DFT results

We ran r²SCAN-L on NpRh2Ge2 [I4/mmm] and found that its net moment is 0.85 μB/atom.
When HgAl4As4S [R3m] is calculated with DFT-PBEsol, the hole mass (harmonic mean over directions) is 0.220 m_e.
We ran r²SCAN+D3(BJ) on C8H10P2 [P21/c] (remark: doubtful) and found that its mean electron mass is 1.81 m_e.
When Bi2Sb2Se3Te3 [R-3m] (20% unlike-species pairs, R-3m ordering) is calculated with PET-OMat-S (machine-learned potential) (remark: doubtful: it includes the strain energy of another functional's geometry), the energy of formation is -0.24 eV/atom.
When InGa2Al3As6 [R3] is calculated with GFN1-xTB (tight binding), the volume is 22.9 Å³/atom.
When MnPd4In5 [P4/mmm] is calculated with DFT-PBEsol, the density is 10.24 g/cm³, the mean distance to the nearest neighbour is 2.811 Å, the lattice constant a is 3.189 Å, the lattice constant c is 16.81 Å and the mean distance from the Mn site to its 8 nearest neighbours is 2.819 Å.
When Mg3Y2CuAu [P1] is calculated with DFT-PBEsol, the calculated band gap is 0.00 eV.
When Zn2Cd2S2SeTe [Fmm2] is calculated with PBE0 (remark: doubtful: it includes the strain energy of another functional's geometry), the energy relative to the C2 order is 9.122 meV/atom.
We ran r²SCAN+D3(BJ) on C4Cl6 [C2/m] (remark: doubtful) and found that its volume is 25.5 Å³/atom.
When TiCo6Si5 [Cmmm] (P = 6 GPa) is calculated with DFT-HSE06, the density of states within about 0.4 eV of the Fermi level is 0.151 states/eV per atom, the spin polarisation near the Fermi level is 98.49 % and the largest spin moment on one atom is 1.210 μB.
When Cd3HgZnS5 [R3m] is calculated with DFT-r2SCAN, the volume is 24.4 Å³/atom.
We ran LDA+SOC on CdTiCl6 [R-3] and found that its calculated band gap is 1.69 eV.
When Sc6Ru4FeCo [P4/mmm] (ε = +3% along [100], all other strain components zero) is calculated with optB88-vdW, the net moment is 0.11 μB/atom.
We ran WC on CdHg3S2TeSe [Imm2] (100% unlike-species pairs, Imm2 ordering) (remark: doubtful: it includes the strain energy of another functional's geometry) and found that its energy of formation is -0.33 eV/atom.
We ran optPBE-vdW on Hf2OsAl3 [P63/mmc] and found that its density of states within about 0.4 eV of the Fermi level is 0.654 states/eV per atom, its shear modulus (Hill average) is 91.96 GPa, its Young's modulus (Hill average) is 230.2 GPa, its elastic constant C11 is 255.5 GPa, its elastic constant C12 is 100.6 GPa and its elastic constant C13 is 97.87 GPa.
When TiSnTaS6 [P3m1] is calculated with optB88-vdW, the density of states within about 0.2 eV of the Fermi level is 0.323 states/eV per atom.